Calculated properties

We ran ωB97M-V//ωB97X-D3(BJ) on gaseous CaMe2 (name: dimethylcalcium) and found that its Ca 4s share of the extra electron's orbital in the relaxed anion is 54 %, its C 2p share of the extra electron's orbital in the relaxed anion is 6 %, its share of the extra electron's orbital in the relaxed anion that lies outside the free atoms' occupied shells is 36 % and its root-mean-square radius of the extra electron's orbital in the relaxed anion is 3.5 Å.